DFT results

With PBEsol ΔSCF on r2SCAN+rVV10 geometries, we obtain for a C atom (in a molecule with no bond to the surface; bonded to 3 H and Si; one of 3 alike) of intact adsorbed SiMe3(NEt2) on amorphous SiO2 surface with OH at an areal density of 4.1 nm⁻² (coverage 0.69 per nm²) (remark: not checked against measurements; one small patch, and a learned potential made the glass; the surface is metastable, as it has a lower form; at best metastable, as a reacted form is lower) a core-level C 1s binding-energy shift (relative to C bonded to 3 H and Si in gaseous SiMe3(NEt2)) of -0.06 eV.